DFT-LDA predicts that ordered GaTe0.5Se0.5 (P3m1) (remark: doubtful: the gap is so narrow that the bands may be inverted) has a hole mass (harmonic mean over directions) of 0.136 m_e.

r2SCAN meta-GGA predicts that ordered Hf0.5Ti0.5MoSi4 (Pm) ((100)-plane biaxial strain: +0.8%) has a lattice constant a of 7.038 Å, a lattice constant b of 3.557 Å, a lattice constant c of 7.340 Å, a density of 5.987 g/cm³, a mean distance to the nearest neighbour of 2.496 Å and a shortest distance from Ti to its first shell of neighbours of 2.581 Å.

DFT (PBEsol) predicts that a 2D sheet of GaSe (gallium(II) selenide) (+0.8% in-plane biaxial strain) has a lowest optical phonon at the zone centre (negative if imaginary) of 53.29 cm⁻¹.

PBE+D3(BJ) predicts that Hf2ZrS6 (P-3m1) has a static dielectric constant of 32.9.